First-principles data

Task: estimate the HSE06 result for the (001) facet of GaInZnTeSe$_3$ (P1, no. 1) (terminated by half a plane of Te over Ga, from the bulk band edges).
Answer: IP 6.13 eV

Q: What does HSE06 give for the (001) facet of ZnFe$_2$As$_2$O$_{10}$H$_2$ (P2$_1$/c, no. 14) (terminated by O over half a plane of Fe$_2$O$_2$ and AsO, from the bulk band edges)?
A: The IP is 8.15 eV.

Q: What does r2SCAN+rVV10 give for the (001) facet of AlInSb$_2$ (P$\bar{4}$m2, no. 115) (terminated by half a plane of In over Sb, from the bulk band edges)?
A: The IP is 4.57 eV.

Task: estimate the HSE06 result for the (100) facet of Sr$_3$Cu$_3$P$_4$O$_{16}$ (C2/c, no. 15) (terminated by Cu over O, from the bulk band edges).
Answer: IP 7.49 eV

Q: What does HSE06 give for the (10$\bar{1}$0) facet of gadolinium scandate (P6$_3$/mmc, no. 194) (terminated by ScO$_2$ over Gd$_2$O$_2$, from the bulk band edges)?
A: The IP is 6.45 eV.

Task: estimate the HSE06 result for the (01$\bar{1}$5) facet of CaSrF$_4$ (R$\bar{3}$m, no. 166) (terminated by F over Sr, from the bulk band edges).
Answer: IP 8.57 eV

Task: estimate the r2SCAN result for the (001) facet of α-magnesium sesquicarbide (terminated by Mg$_2$C$_3$ over Mg$_2$C$_3$, from the bulk band edges).
Answer: IP 4.27 eV

Task: estimate the r2SCAN+rVV10 result for the (10$\bar{1}$) facet of boron disulfide (P2$_1$/c, no. 14) (terminated by S (out of BS) over 2 S, B (out of BS), S, B, B, S and BS, from the bulk band edges).
Answer: IP 6.03 eV

Q: What does HSE06 give for the (201) facet of HfGe$_2$F$_8$ (C2/m, no. 12) (terminated by Ge over 2 F and F, from the bulk band edges)?
A: The IP is 7.83 eV.

Q: What does r2SCAN give for the (110) facet of ScCu$_2$O$_4$ (I4$_1$/a, no. 88) (terminated by O over Sc, from the bulk band edges)?
A: The IP is 6.03 eV.

Task: estimate the HSE06 result for the (10$\bar{1}$4) facet of HoRbSe$_2$ (R$\bar{3}$m, no. 166) (terminated by Se over RbHo, from the bulk band edges) (remark: 4f levels left out).
Answer: IP 4.99 eV

Q: What does r2SCAN give for the (11-1) surface of Cu2HgSiTeS3 (Cm) (ending in half a plane of Hg over S, from the bulk band edges)?
A: The IP is 4.82 eV.

Task: estimate the r2SCAN result for the (001) facet of PdGdKO$_3$ (C2/m, no. 12) (terminated by K over O, from the bulk band edges).
Answer: IP 2.37 eV

Task: estimate the r2SCAN+rVV10 result for the (110) surface of Cu2CdGeTeSe3 (Cm) (ending in half a plane of Cd over Te, from the bulk band edges).
Answer: IP 4.60 eV

Task: estimate the r2SCAN+rVV10 result for the (10$\bar{1}$2) facet of Cd$_2$SrSb$_2$ (P$\bar{3}$m1, no. 164) (terminated by half a plane of Sr over Cd, from the bulk band edges).
Answer: IP 3.43 eV

Task: estimate the HSE06 result for the (110) facet of Sr$_5$TeSe$_4$ (I4/m, no. 87) (terminated by SrSe over SrSe and SrSe, from the bulk band edges).
Answer: IP 4.93 eV